Calculations on additional H adatom on Mo(110) already carrying 9.1 H atoms/nm² (1.75 nm² cell) with rev-vdW-DF2 yield a Bader charge on the adsorbate (net) of -0.44 e, a ΔΦ (after minus before adsorption) of 0.01 eV and a highest-frequency harmonic mode of the adsorbate of 1247 cm^-1.
With r²SCAN+rVV10, we obtain for BMe3 adsorbed on Ru(0001), with a full layer of H in fcc hollows (coverage 0.99 per nm², intact) a Bader charge on the adsorbate (net, positive for electron loss) of -0.03 e and a change in surface work function due to the adsorbate of -0.17 eV.